Crystal; Symmetry; Case; Theory; Remark; Result
NiAuIn; Imma, orthorhombic; -; r²SCAN; -; density of states within about 0.2 eV of the Fermi level 0.441 states/eV per atom
mercuric telluride; P6₃/mmc, hexagonal; P = 1 GPa; HSE; doubtful: it relaxed to a cell whose proportions differ from the given one's by over 8%; "density of states within about 0.2 eV of the Fermi level 0.250 states/eV per atom; mean Fermi velocity 1.854 10⁵ m/s"